Calculated properties

formula & space group & method & real part of the dielectric constant at a wavelength of 633 nm & imaginary part of the dielectric function at 633 nm \\
\hline
GaIrBa & P4/nmm, tetragonal & r2SCAN+rVV10 & -0.27 & 15 \\